Simulation summary

| Crystal | Space group | Method | Remark | Highest-frequency Γ mode without LO–TO splitting [cm-1] |
|---|---|---|---|---|
| Ca1 Fe1 Mn1 P2 | I-4m2 | MACE-MPA-0 (machine-learned potential) | doubtful: it relaxed to a cell whose proportions differ from the given one's by over 8%; without LO-TO splitting | 346 |